DFT results

Task: estimate the optB88-vdW//r²SCAN+rVV10 result for the reaction O-H* + Ru(EtCp)2 → O-Ru(EtCp)* + EtCpH (Ru(EtCp)2 = bis(ethylcyclopentadienyl)ruthenium) at a full inhibitor layer of methanesulfonic acid (bound by MeSO3H + OH* → CH3SO3* + H2O; 3.4 per nm²), less one molecule per cell, on OH-terminated amorphous SiO2 (4.1 OH nm⁻²) (surface cell area 1.45 nm²) (remark: not checked against measurements; from a constrained structure, not a true saddle; one patch of a glass that a learned potential made; the slab has a lower form).
Answer: transition-state energy (relative to the separated reactants) 1.65 eV and activation barrier (from the adsorbed state) 2.80 eV

Q: What does HISS give for interstitial O in a-InGaZnO4 cooled at a rate of 270 K ps⁻¹ (at a site where it rests at charge 0 as a peroxide ion, with O bonded to Zn at 1.94 Å, Zn at 1.98 Å, and O bonded to Zn at 1.93 Å, In at 2.15 Å, Fermi level at the conduction band minimum, against ½O2) (remark: a learned potential made the glass; not checked against measurements, and a related check on crystals missed; a single hole may be bound too weakly; one site in one model)?
A: The formation energy (charge -1) is -0.16 eV.